Simulation summary

DFT-PBEsol gives a (11-20) slab of ordered Sn$_{1.5}$Ge$_{0.5}$C in P3m1 (thickness t = 5.7 Å) a surface energy σ of 0.51 J/m2. PET-OMat-S (machine-learned potential) gives a (10-10) slab of hexagonal iron monogermanide in P6/mmm (thickness t = 5.7 Å) a surface energy σ of 1.48 J/m2. DFT (LDA) gives a (110) slab of B2 nickel monoaluminide (thickness t = 4.0 Å) a surface energy σ of 2.04 J/m2. Experimentally, Ni (Fm-3m) has a mean surface energy of 2.28 J/m² (solid-vapor surface). WC gives a (111) slab of face-centered cubic nickel (thickness t = 8.0 Å) (remark: doubtful: it includes the strain energy of another functional's geometry) a surface energy σ of 2.29 J/m2. TPSS gives a (001) slab of rock salt barium monoselenide in Fm-3m (thickness t = 16.4 Å) (remark: doubtful: it includes the strain energy of another functional's geometry) a surface energy σ of 0.26 J/m2. DFT-r2SCAN gives the (100) surface of YNi2Si2 in I4/mmm (5.9 Å film) a surface energy σ of 1.93 J/m2. PET-OMAD-S+D3(BJ) (machine-learned potential) predicts that the (11-20) surface of NaNbSe2 in P63/mmc (5.3 Å film) has a surface energy σ of 1.39 J/m2. Experimentally, SiO2 (quartz, P3121) has a mean surface energy of 0.78 J/m² (powder). non-SCC DFTB (tight binding) predicts that a (0001) slab of low quartz (silicon(IV) oxide) (thickness t = 5.5 Å) has a surface energy σ of 1.60 J/m2. MACE-MPA-0 (machine-learned potential) gives a (001) slab of C38-type manganese aluminum germanide (thickness t = 11.7 Å) a surface energy σ of 1.36 J/m2. DFT-PBEsol predicts that a (11-20) slab of ordered AlAs$_{0.5}$Sb$_{0.5}$ in R3m (thickness t = 10.4 Å) (remark: doubtful: it includes the strain energy of another functional's geometry) has a surface energy σ of 0.65 J/m2. DFT-PBEsol gives a (110) slab of sodium iodide in Fm-3m (thickness t = 6.8 Å) a surface energy σ of 0.24 J/m2. WC predicts that a (10-10) slab of ordered Sc$_{0.5}$In$_{0.5}$N in R-3m (thickness t = 5.6 Å) (remark: doubtful: it includes the strain energy of another functional's geometry) has a surface energy σ of 2.67 J/m2. RPBE gives a (110) slab of Zr$_2$CN in P4/mmm (thickness t = 9.3 Å) (remark: doubtful: it includes the strain energy of another functional's geometry) a surface energy σ of 1.20 J/m2. PET-OMat-S (machine-learned potential) predicts that a (10-10) slab of Zr$_2$TaC$_3$ in P-3m1 (thickness t = 11.2 Å) has a surface energy σ of 3.05 J/m2. DFT-PBEsol gives a (110) slab of Au$_2$AgSn in Cmcm (thickness t = 10.2 Å) a surface energy σ of 0.88 J/m2. DFT-PBE gives a (010) slab of M'-type yttrium orthotantalate (thickness t = 5.4 Å) (remark: doubtful: it includes the strain energy of another functional's geometry) a surface energy σ of 0.55 J/m2. DFT-PBE gives the (11-20) surface of Nb3VC2N2 in P-6m2 (3.6 Å film) a surface energy σ of 1.71 J/m2. DFT-PBEsol gives a (11-20) slab of MgZn$_2$Te$_3$ in P3m1 (thickness t = 8.7 Å) a surface energy σ of 0.32 J/m2. DFT-PBE predicts that the (100) surface of rutile VO2 in P42/mnm (4.6 Å film) has a surface energy σ of 0.59 J/m2. r2SCAN+SOC gives a (111) slab of TiGa$_3$ in Pm-3m (thickness t = 9.1 Å) (remark: doubtful: it includes the strain energy of another functional's geometry) a surface energy σ of 0.49 J/m2. DFT-r2SCAN predicts that a (11-20) slab of ordered NaCl$_{0.5}$Br$_{0.5}$ in R-3m (thickness t = 4.0 Å) has a surface energy σ of 0.30 J/m2. PET-OMat-S (machine-learned potential) gives a (10-10) slab of anti-CdI2-type ditantalum carbide (thickness t = 10.8 Å) a surface energy σ of 3.23 J/m2. SevenNet-0 (machine-learned potential) gives the (10-10) surface of alpha-AgGaO2 in R-3m (3.5 Å film) a surface energy σ of 1.41 J/m2. Experiment gives Pd (fcc, Fm-3m) a mean surface energy of 2.1 J/m². DFT-r2SCAN gives the (111) surface of Pd in Fm-3m (6.7 Å film) (remark: doubtful: it includes the strain energy of another functional's geometry) a surface energy σ of 1.55 J/m2. PBE+D3(BJ) gives the (11-20) surface of CdHgZnTe3 in P3m1 (6.7 Å film) (remark: doubtful: it includes the strain energy of another functional's geometry) a surface energy σ of 0.35 J/m2. DFT-PBEsol predicts that a (110) slab of cubic boron nitride (thickness t = 6.4 Å) has a surface energy σ of 3.19 J/m2. DFT-PBEsol gives a (100) slab of AgCu$_2$Sn in Pmn2$_1$ (thickness t = 4.4 Å) a surface energy σ of 0.94 J/m2. PET-OMat-S (machine-learned potential) gives a (100) slab of RuCuAl$_4$ in I422 (thickness t = 8.9 Å) a surface energy σ of 1.56 J/m2. DFT-PBEsol predicts that the (100) surface of TiPtSi2 in Pmn21 (8.1 Å film) (remark: doubtful: it includes the strain energy of another functional's geometry) has a surface energy σ of 1.32 J/m2. In experiments on the (110) surface of InP (F-43m), the surface energy is 0.86 J/m² ((110) face, fracture surface energy). MACE-MPA-0 (machine-learned potential) predicts that a (110) slab of zinc blende indium monophosphide (thickness t = 10.5 Å) has a surface energy σ of 0.57 J/m2. CHGNet 0.3.0 (machine-learned potential) gives a (10-10) slab of hexagonal tantalum heminitride in P-31m (thickness t = 4.6 Å) a surface energy σ of 1.73 J/m2. DFT-PBEsol gives a (11-20) slab of InGa$_2$AsSb$_2$ in P3m1 (thickness t = 8.6 Å) a surface energy σ of 0.53 J/m2.